DFT results

Formula & Symmetry & Method & Remark & Magnetization M [μB/atom] \\
\hline
CuAu-ordered copper aluminum diselenide & P$\bar{4}$m2, tetragonal & r²SCAN+rVV10 & - & 0.00 \\
Gd$_2$Y$_2$O$_4$TeCl$_2$ & I4/mmm, tetragonal & r²SCAN & - & 0.00 \\
ordered LuInTe$_{1.5}$Se$_{0.5}$ & R$\bar{3}$m, rhombohedral & r²SCAN & - & 0.00 \\
Y5Ni2Bi & I4/mcm & r²SCAN & - & 0.00 \\
AcRhO$_3$ & Pnma, orthorhombic & r²SCAN & - & 0.00 \\
Pt2VO6 & C2/m & r²SCAN+U & the magnetic order is undecided & 0.00 \\
InWO$_4$ & Cmmm, orthorhombic & r²SCAN+U & the magnetic order is undecided & 0.17 \\
ordered AlAs$_{0.5}$P$_{0.5}$ & P$\bar{4}$m2, tetragonal & r²SCANh & - & 0.00 \\
Sr$_2$CrVO$_6$ & Fm$\bar{3}$m, cubic & r²SCAN+U & - & 0.00 \\
molybdenum(VI) dichloride dioxide & R32, rhombohedral & r²SCAN & - & 0.00 \\
nitrogen trifluoride & Pa$\bar{3}$, cubic & rev-vdW-DF2 & - & 0.00 \\
Nb5Se4 & I4/m & r²SCAN & - & 0.00 \\
CaTiSiF$_2$ & P3m1, trigonal & r²SCAN & - & 0.00 \\
WB$_6$O$_{12}$ & Pnnm, orthorhombic & HSE & - & 0.00 \\
ZnGaO(PO$_4$) & Pnnm, orthorhombic & r²SCAN & - & 0.00 \\
Ca$_4$Sc$_3$N$_5$ & R$\bar{3}$m, rhombohedral & r²SCAN & - & 0.00 \\
HgCd$_2$ & P6$_3$/mmc, hexagonal & r²SCAN+rVV10 & - & 0.00 \\
TlMoBr$_4$ & P2$_1$/c, monoclinic & r²SCAN & - & 0.00 \\
lutetium monosulfide & P$\bar{6}$m2, hexagonal & r²SCAN & - & 0.41 \\
ScTi$_4$Ni$_4$CuSn$_5$ & R3m, rhombohedral & HSE & - & 0.00 \\
ordered In$_{0.2}$Al$_{0.8}$N & Cmc2$_1$, orthorhombic & r²SCAN+rVV10 & - & 0.00 \\
In$_2$GeTe$_3$ & Immm, orthorhombic & r²SCAN & - & 0.00 \\
CsAlO2 & Fd-3m & r²SCAN0 & - & 0.00 \\
V9CON7 & P-6m2 & r²SCAN & - & 0.00 \\